Calculated properties

Compound; Case; Method; Closest Al(ads)–Ni(surf) contact [Å]; Shortest Al-Al bond length at the adsorbate/surface interface [Å]; Closest H(ads)–Ni(surf) contact [Å]; Intramolecular Al–C bond length of the adsorbed species [Å]; Intramolecular C–H bond length of the adsorbed species [Å]; Intramolecular Al–H bond length of the adsorbed species [Å]
AlH(CH₃) adsorbate on Al/Ni-terminated NiAl(110) with a preadsorbed Me-amd density of 3.0 nm⁻²; 1.64 nm² cell, Me-amd: N,N'-dimethylacetamidinate; rev-vdW-DF2; 2.37; 2.72; 1.58; 2.00; 1.10; 1.83